Computed values

Compound	Space group	Theory	Computed smallest direct gap [eV]
La2CF2	P-3m1	DD-RSH-CAM	1.793